Simulation summary

Crystal & System & Method & Remark & Result \\
\hline
binding of HO$_2$⁻ to [Co(H$_2$O$_2$)(O$_2$)(H$_2$O)$_4$]⁺ in water to form [Co(HO$_2$)(H$_2$O$_2$)(O$_2$)(H$_2$O)$_3$] and H$_2$O & ligand, in any protonation state: peroxide & r2SCAN-D4/SMD//B3LYP-D4 with 12 explicit outer waters & the same calculation in ωB97M-V/SMD missed its lab check; the method's mean absolute error on like measurements is 1.9 log units; a ligand is largely a radical, so the oxidation state is only formal & log10 of the complex formation constant at 25 °C 1.5 \\
displacement of H$_2$O from [Fe(H$_2$O)$_6$]³⁺ by C$_3$H$_{10}$N$_2$ to form [Fe(C$_3$H$_{11}$N$_2$)(OH)(H$_2$O)$_4$]³⁺ in aqueous solution & ligand, in any protonation state: 1,3-diaminopropane & ωB97M-V/SMD//B3LYP-D4 with 12 explicit outer waters & this method missed its lab check; the method's mean absolute error on like measurements is 1.8 log units & log10 of the complex formation constant at 25 °C 9.1; standard-state reaction Gibbs free energy (25 °C) -51.9 kJ mol⁻¹ \\
aqueous complexation reaction [Mg(H$_2$O)$_6$]2+ + NH$_2$OH = [Mg(NH$_2$OH)(H$_2$O)$_5$]2+ + H$_2$O & ligand, in any protonation state: hydroxylamine & PBE0-D3(BJ)/SMD//B3LYP-D4 with 12 explicit outer waters & the same calculation in ωB97M-V/SMD missed its lab check; the method's mean absolute error on like measurements is 2.2 log units & log10 of the complex formation constant at 25 °C 0.6 \\
the aqueous equilibrium [Cu(H2O)6]²⁺ + I⁻ ⇌ [CuI(H2O)4]⁺ + 2 H2O & - & PBE0-D3(BJ)/SMD//B3LYP-D4 with no outer waters & the same calculation in ωB97M-V/SMD missed its lab check; the method's mean absolute error on like measurements is 8.8 log units & log10 of the complex formation constant at 25 °C 8.1 \\
the aqueous equilibrium [MoF6(H2O)] + F⁻ ⇌ [MoF7]⁻ + H2O & - & LC-ωPBE-D3(BJ)/SMD//B3LYP-D4 with no outer waters & the same calculation in ωB97M-V/SMD missed its lab check; the method's mean absolute error on like measurements is 8.8 log units & log10 of the complex formation constant at 25 °C 22.6 \\
complex formation in water according to [Mg(H$_2$O)$_6$]²⁺ + C$_6$H$_5$O$_7$³⁻ = [Mg(C$_6$H$_5$O$_7$)(H$_2$O)$_3$]⁻ + 3 H$_2$O & ligand, in any protonation state: citrate & ωB97M-V/SMD//B3LYP-D4 with no outer waters & this method missed its lab check; the method's mean absolute error on like measurements is 8.1 log units & log10 of the complex formation constant at 25 °C 17.5; standard-state reaction Gibbs free energy (25 °C) -100.1 kJ mol⁻¹ \\
aqueous complexation reaction [Pb(H$_2$O)$_6$]2+ + NH$_2$OH = [Pb(NH$_2$OH)(H$_2$O)$_5$]2+ + H$_2$O & ligand, in any protonation state: hydroxylamine & LC-ωPBE-D3(BJ)/SMD//B3LYP-D4 with no outer waters & the same calculation in ωB97M-V/SMD missed its lab check; the method's mean absolute error on like measurements is 8.8 log units & log10 of the complex formation constant at 25 °C 1.0 \\
displacement of H$_2$O from [Au(H$_2$O)$_4$]³⁺ by NH$_3$ to form [Au(NH$_3$)(H$_2$O)$_3$]³⁺ in aqueous solution & - & ωB97M-V/C-PCM//B3LYP-D4 with no outer waters & the same calculation in ωB97M-V/SMD missed its lab check & log10 of the complex formation constant at 25 °C 27.0 \\
the aqueous equilibrium [Pb(H2O)6]²⁺ + C6H5N3 ⇌ [Pb(C6H5N3)(H2O)4]²⁺ + 2 H2O & ligand, in any protonation state: benzotriazole & PBE0-D3(BJ)/SMD//B3LYP-D4 with no outer waters & the same calculation in ωB97M-V/SMD missed its lab check; the method's mean absolute error on like measurements is 8.8 log units & log10 of the complex formation constant at 25 °C -0.3 \\
ligand substitution [Ce(C$_2$H$_3$O$_2$)(H$_2$O)$_7$]²⁺ + C$_2$H$_3$O$_2$⁻ ⇄ [Ce(C$_2$H$_3$O$_2$)$_2$(H$_2$O)$_6$]⁺ + H$_2$O in aqueous medium & ligand, in any protonation state: acetate & LC-ωPBE-D3(BJ)/SMD//B3LYP-D4 with no outer waters & the same calculation in ωB97M-V/SMD missed its lab check; the method's mean absolute error on like measurements is 8.8 log units & log10 of the complex formation constant at 25 °C 5.8 \\
complex formation in water according to [Cu(H$_2$O)$_6$]²⁺ + C$_6$H$_5$O$_7$³⁻ = [Cu(C$_6$H$_5$O$_7$)(H$_2$O)$_3$]⁻ + 3 H$_2$O & ligand, in any protonation state: citrate & ωB97M-V/C-PCM//B3LYP-D4 with no outer waters & the same calculation in ωB97M-V/SMD missed its lab check & log10 of the complex formation constant at 25 °C 31.2 \\
complexation equilibrium [Ni(C$_2$H$_3$O$_2$)(H$_2$O)$_5$]⁺ + C$_2$H$_3$O$_2$⁻ ⇄ [Ni(C$_2$H$_3$O$_2$)$_2$(H$_2$O)$_3$] + 2 H$_2$O in water & ligand, in any protonation state: acetate & ωB97M-V/SMD//B3LYP-D4 with 12 explicit outer waters & this method missed its lab check; the method's mean absolute error on like measurements is 1.8 log units & log10 of the complex formation constant at 25 °C 0.2; standard-state reaction Gibbs free energy (25 °C) -0.9 kJ mol⁻¹ \\